First-principles data

r2SCAN meta-GGA predicts that orthorhombic-I HfO2 [Pbca] has a c-axis hole mass mh,c of 1.9 m_e, a hole mass along the a-axis of 2.9 m_e and a b-axis hole mass mh,b of 11 m_e.